Formula, Case, Functional, Remark, Result
amorphous SiO2 surface bearing 4.1 OH groups per nm², "reaction C2H3O2* + NH3 → AcOH + NH2* at a full inhibitor layer of acetic acid (bound by AcOH + OH* → C2H3O2* + H2O; 3.4 per nm²), 1.45 nm² slab cell, gas phase at 10 Pa", transition-state theory on r²SCAN+rVV10, this method missed its lab check on layers' densities and losses; one patch of a glass that a learned potential made; the slab has a lower form, "Arrhenius-form activation energy for release of the gaseous product from the surface at 250 °C 0.50 eV; lg(A/s⁻¹), desorption of the gaseous product, T = 250 °C 16.8; lg(k_des/s⁻¹) for gaseous product desorption, T = 250 °C 12.0"
a-Si3N4 surface bearing 4.3 NH2 groups and 4.3 NH groups per nm², "reaction [C5H7O2]* + TiCl4 → Cl* + [C5H7O2]TiCl3 at a full inhibitor layer of acetylacetone (enol) (bound by Hacac + NH2* → C5H7O2* + NH3; 3.4 per nm²), 1.16 nm² slab cell, gas phase at 10 Pa", transition-state theory on HSE06-D3(BJ)//r²SCAN+rVV10, not checked against measurements; its edge-sharing tetrahedra may be unusually reactive; one patch of a glass that a learned potential made; the slab has a lower form; with estimated vibrations, "Arrhenius-form activation energy for release of the gaseous product from the surface at 250 °C 0.92 eV; lg(k_des/s⁻¹) for gaseous product desorption, T = 250 °C 10.5"